crystal & space group & system & functional & remark & result & measured \\
\hline
orthorhombic Ga$_3$InSb$_2$As$_2$ & Amm2 & - & DFT (PBEsol) & - & bulk modulus B 55 GPa & - \\
orthorhombic potassium aurate(III) (KAuO$_2$) & Cmcm & -0.75% biaxial strain in the (001) plane & DFT (r2SCAN) & - & a-axis length 4.200 Å; lattice parameter b 11.90 Å; c-axis length 6.022 Å; ρ 5.915 g/cc; avg. NN distance r$_{NN}$ 2.166 Å; minimum distance from O to its nearest neighbors 2.005 Å & unstrained KAuO2 (Pmmm): density 7.06 g/cm³ (X-ray powder diffraction) \\
A-type lanthanum(III) oxide & - & +3% uniaxial strain along [11-20] & r2SCAN+D3(BJ)-ATM & - & calculated band-gap energy 4.1 eV & unstrained La2O3 (P-3m1): band gap 5.7 eV \\
ZnYGaSe2STe & P1 & on the lattice of ZnInGaSe2STe & hybrid DFT (HSE06) & without LO-TO splitting & top zone-centre optical mode 337 1/cm & - \\
orthorhombic Pt$_3$Mo & Pmmn & - & DFT (r2SCAN) & - & electronic DOS in a window of about ±0.2 eV centered on the Fermi energy 0.658 states/eV per atom & - \\
CrWN2 & Pmm2 & - & DFT (r2SCAN) & - & electronic DOS in a window of about ±0.2 eV centered on the Fermi energy 0.642 states/eV per atom; ⟨v$_F$⟩ 3.233 10⁵ m/s; shear modulus (VRH average) 172.2 GPa; aggregate Young's modulus Y (VRH) 448.2 GPa; ν (Hill average) 0.301; polycrystalline longitudinal sound velocity 7.140 km/s & - \\
cubic perovskite caesium calcium chloride & Pm-3m & - & BEEF-vdW & - & atomic volume 34 Å³/atom & - \\
cubic AgCuSrBa & F-43m & - & HISS & - & second-order elastic constant C$_{44}$ 11.94 GPa; ν (Hill average) 0.271; polycrystalline longitudinal sound velocity 2.811 km/s; polycrystalline transverse sound velocity 1.576 km/s; Θ$_D$ (elastic) 164.5 K & - \\
cubic Cu$_4$YCa & F-43m & - & MACE-MPA-0 (machine-learned potential) & - & polycrystalline longitudinal sound velocity 4.131 km/s; polycrystalline transverse sound velocity 2.030 km/s; Θ$_D$ (elastic) 261.5 K & - \\
2H-WS2 & P63/mmc & at 2 GPa & SOGGA11 & - & calculated direct band gap 1.822 eV & WS2 (P63/mmc) at ambient pressure: smallest direct gap 2.0 eV (300 K, A exciton transition energy, exciton binding not added) \\
rhombohedral HgBe$_3$S$_3$Se & R3m & - & PET-MAD-S 1.6+D3(BJ) (machine-learned potential) & - & bulk modulus B 80 GPa & - \\
Au4SnSiBi4 & Pm & - & PET-MAD-S 1.6 (machine-learned potential) & without LO-TO splitting & top zone-centre optical mode 325 1/cm & - \\
tetragonal Al$_2$GaYN$_4$ & P-42m & - & PET-MAD-S 1.6 (machine-learned potential) & - & bulk modulus B 172 GPa & - \\
orthorhombic Zn$_3$MgSTeSe$_2$ & Pmm2 & - & DD-RSH-CAM & - & calculated band-gap energy 2.5 eV & - \\
rhombohedral TlCa$_2$IO$_6$ & R3 & - & DFT (PBEsol) & - & calculated direct band gap 2.219 eV & - \\
rhombohedral ordered Cd$_{0.75}$Hg$_{0.25}$Te & R3m & +2.25% uniaxial strain along [1-100] & hybrid DFT (HSE06) & - & calculated band-gap energy 0.8 eV & Cd0.75Hg0.25Te (alloy, F-43m): optical gap 1.03 eV (film, electrodeposited, annealed at 300 C, optical absorption) \\
monoclinic H$_2$HgF$_4$ & C2/m & - & GW (G₀W₀@HSE06) & - & calculated direct band gap 6.928 eV & - \\
trigonal Cd$_2$MgO$_3$ & P-3m1 & +0.75% biaxial strain in the (0001) plane & GLLB-SC & - & calculated band-gap energy 2.0 eV & - \\
Heusler AlZnCu$_2$ & - & - & DFT (r2SCAN) & - & room-temperature resistivity 4 uOhm cm & - \\
wurtzite indium monoantimonide & - & +3.6% shear strain between [1-100] and [0001] & rev-vdW-DF2 & - & lowest q = 0 optical phonon frequency ν$_{opt}$ (minus sign if imaginary) 26.30 1/cm & - \\
monoclinic VLiF$_6$ & C2/m & -2.4% uniaxial strain along [001] & DFT (r2SCAN) & - & atomic volume 12 Å³/atom & - \\
B3NP2 & Imm2 & +2.4% uniaxial strain along [001] & GW (G₀W₀@HSE06) & - & calculated direct band gap 2.332 eV & - \\
trigonal Al$_2$InPAs$_2$ & P3m1 & -1% uniaxial strain along [0001] & DFT (PBEsol) & without LO-TO splitting & top zone-centre optical mode 419 1/cm & - \\
Mg2AuSn & P4/mmm & - & DFT (PBEsol) & doubtful & electronic DOS in a window of about ±0.2 eV centered on the Fermi energy 0.321 states/eV per atom & - \\
hexagonal AlTaZrC & P6$_3$mc & - & HISS+SOC & - & electronic DOS in a window of about ±0.2 eV centered on the Fermi energy 0.256 states/eV per atom & - \\
orthorhombic Mg$_3$ZnSeTe$_3$ & Pmm2 & - & DFT (r2SCAN) & - & ρ 4.073 g/cc; avg. NN distance r$_{NN}$ 2.641 Å; a-axis length 4.404 Å; lattice parameter b 8.943 Å; c-axis length 6.212 Å; average Zn-site bond length (4 nearest neighbors) 2.605 Å & - \\
tetragonal Ca$_2$NaPO & P4/mmm & - & PET-OMAD-S+D3(BJ) (machine-learned potential) & - & second-order elastic constant C$_{44}$ 42.44 GPa; ν (Hill average) 0.193; polycrystalline longitudinal sound velocity 7.117 km/s; polycrystalline transverse sound velocity 4.391 km/s; Θ$_D$ (elastic) 553.6 K & - \\
monoclinic Cd$_2$MgAsClI$_2$ & Pm & on the lattice of MgZn2AsClI2 & DFT (r2SCAN) & - & lowest q = 0 optical phonon frequency ν$_{opt}$ (minus sign if imaginary) 16.01 1/cm; direction-averaged optical dielectric constant 5.016; long-wavelength refractive index n$_∞$ averaged over polarisation directions 2.240 & - \\
SrPtAuIn & R3m & - & AM05 & - & atomic volume 24 Å³/atom & - \\
cubic GaAg$_3$ & Pm-3m & +1.6% biaxial strain in the (111) plane & vdW-DF3-opt1 & - & electronic DOS in a window of about ±0.2 eV centered on the Fermi energy 0.322 states/eV per atom; ⟨v$_F$⟩ 11.01 10⁵ m/s; strain-induced change in total energy 3.588 meV/atom; ⟨σ$_∥$⟩ (tension positive) 1.943 GPa & - \\
scheelite LuNbO4 & I41/a & +1% biaxial strain in the (001) plane & DFT (PBEsol) & - & strain-induced change in total energy 2.599 meV/atom; ⟨σ$_∥$⟩ (tension positive) 3.495 GPa & - \\
trigonal AlSCl & P3m1 & - & HSE06+D3 & - & a-axis length 3.624 Å; c-axis length 6.325 Å; ρ 2.181 g/cc; avg. NN distance r$_{NN}$ 2.150 Å; minimum distance from Cl to its nearest neighbors 2.075 Å; maximum first-shell Cl–neighbour separation r$_{max}$ 2.075 Å & AlSCl (orthorhombic): density 1.87 g/cm³ \\